According to r2SCAN+rVV10, K2ZnTe2 (space group Ibam) has a bulk modulus B0 of 21 GPa.